crystal	space group	system	theory	calculated smallest direct gap [eV]
InGaAlSb3	Cm	+3% uniaxial strain along [001]	DFT (r2SCAN)	0.537